Simulation summary

r²SCAN+rVV10 run on a-InGaZnO4 (6.9 OH/nm²), band of the bend of OH bonded to Ga (the lower in wavenumber of 2 such; one mode per cell), 1.2 nm² surface cell (remark: such values missed their lab check in r2SCAN+rVV10; one small patch, and a learned potential made the glass) finished: harmonic vibrational frequency = 821 1/cm
transition-state theory on HSE06-D3(BJ)//r²SCAN+rVV10 run on Si(100)-(2×1):H with one H per dimer atom, reaction Si-H* + aniline → Si-NHPh* + H2, at a gas pressure of 10 Pa, in a 1.18 nm² simulation cell (remark: r2SCAN+rVV10 missed its lab check on sticking probabilities; a lower path may exist; with estimated vibrations) finished: log10(net TOF / s⁻¹) at 150 °C, without competing reactions = -15.1, log10(net TOF / s⁻¹) at 250 °C, without competing reactions = -12.3, log10(net TOF / s⁻¹) at 350 °C, without competing reactions = -10.5, log10(net TOF / s⁻¹) at 450 °C, without competing reactions = -9.1
r²SCAN on r²SCAN+rVV10 geometries run on bare Ru(0001) surface, intact adsorbed CF3COOH, 0.99 nm⁻² coverage finished: adsorbate-modified work function = 5.22 eV
r2SCAN meta-GGA run on monoclinic HfO2 (space group P21/c), Si on Hf's site, charge +1, C1 symmetry, atom: the defect's Si, with 5 O as neighbours finished: largest principal self-force constant with all other atoms frozen = 26.9 eV/Å², on-site IFC (intermediate axis, other atoms fixed) = 22.9 eV/Å², on-site force constant along the softest direction (all other atoms fixed) = 19.7 eV/Å²
HSE06-D3(BJ)//r²SCAN+rVV10 run on α-cristobalite SiO2(101) with 4.9 Q3 silanols per nm², etch step (*O)3Si(OH) + FNO(g) → (*O)3SiF + OH(NO)(g) (FNO replacing OH), 1.63 nm² supercell (remark: not checked against measurements) finished: energy of adsorption before the reaction step (negative if bound) = -0.39 eV, reaction energy at infinite separation of both reactants and products = -0.51 eV, reaction energy from the separated reactants to the separated products, at the best site found = -0.60 eV, reaction energy from the separated reactants to the adsorbed products, before desorption = -0.91 eV, E_des of the gaseous product = 0.40 eV
a mean-field microkinetic model on rev-vdW-DF2 (worse than guessing on published processes) run on thermally activated atomic layer deposition of NbSi2 on the Si termination of NbSi2(10-12) by alternating exposure to Nb[N(CH3)2]5 and then SiH2Cl2, doses: 10 Pa for 2 s then 100 Pa for 10 s, with 5 s purges (remark: this model missed its lab check; growth from the precursor alone may be false; the model has no sink for the precursor's carbon, so any that stays limits growth; some by-products' volatility is assumed; whether it grows is reversed if a metal atom can join or leave the film with one halogen; saturation is unsure, as dense layers rebuild the surface; no growth of NbSi2, with solid Si3N4 favoured; that may be false, as this functional puts deposition too far uphill; not yet steady) finished: net Nb growth per cycle at 100 °C = 0.00 atoms/nm², net Si growth per cycle at 100 °C = 0.0082 atoms/nm², net Nb growth per cycle at 200 °C = 0.00 atoms/nm², net Si growth per cycle at 200 °C = 0.00 atoms/nm²
DFT-LDA run on vacancy-compensated Lu-doped Pca2₁ Hf0.5Zr0.5O2, Lu on 12.5% of cation sites and vacancies on 3.12% of O sites, no applied stress, one quasirandom Hf14Zr14Lu4O62 supercell, single-domain homogeneous reversal, Pbcm-mediated, O crossing from one side of the cation planes to the other (remark: the same calculation in r2SCAN+rVV10 missed its lab check; real films switch at far lower fields) finished: ideal coercive field from the steepest point of the switching energy profile, forward = 23.7 MV/cm, E_c,int from the path's maximum slope, backward direction = 29.7 MV/cm
r²SCAN + Boltzmann transport with a constant mean free path run on Hf2Ag (space group I4/mmm), r2SCAN structure (remark: not checked against measurements) finished: orbital contribution to the transverse MR ratio (3-axis avg., B·λ = 100 T·nm) = 0.48 %, orbital contribution to the transverse MR ratio (3-axis avg., B·λ = 1000 T·nm) = 22 %, orbital magnetoresistance with field parallel to current (average of three axes, B times mean free path = 100 T nm) = 0.46 %, orbital magnetoresistance with field parallel to current (average of three axes, B times mean free path = 1000 T nm) = 16 %
HISS run on oxygen vacancy near the SiO2/Si(001) interface, a-SiO2, 1.5 Å from interface 2, 2-Si-bonded site, E_F at Si VBM, chemical potential from the O2 molecule (remark: one site in one model; not checked against measurements) finished: defect formation energy in charge state 0 = 5.62 eV
ωB97M-V//r²SCAN+rVV10 run on amorphous Si3N4 with 4.3 NH2 and 4.3 NH per nm², carrying the product of N-H* + Ru(C6H6)(chd) → N-Ru(C6H6)(chd·H)*, reaction Ru(C6H6)(chd·H)* + H2 → Ru(chd·H)(H2)* + C6H6 (with the co-reactant's H-H bond parted), surface cell area 1.16 nm² (remark: not checked against measurements; its edge-sharing tetrahedra may be unusually reactive; one patch of a glass that a learned potential made; the precursor's own reaction is doubtful; the slab has a lower form) finished: E(adsorbed products) − E(separated reactants) = -0.48 eV, reaction energy including product desorption, relative to the separated reactants = 0.57 eV, by-product desorption energy = 1.05 eV
B2GP-PLYP-D3(BJ)//ωB97X-D3(BJ) run on electron-induced loss of a singly charged fluorine cation from gas-phase (CF3)2CO leaving neutral CF3C(O)CF2 and 2 free electrons, parent molecule: hexafluoroacetone (remark: this method's mean absolute error is over its lab check's limit) finished: thermochemical threshold at 0 K = 22.09 eV